First-principles data

Task: estimate the r²SCAN with semicore states result for an O atom (bonded to 2 Ga at 1.76 to 1.79 Å) in InGaZnO4 in a low-density amorphous state at 5.53 g/cm³ (defect-free, quenched sample 5) (remark: such values missed their lab check; a learned potential made the glass).
Answer: quadrupole coupling C_Q of ¹⁷O -6.66 MHz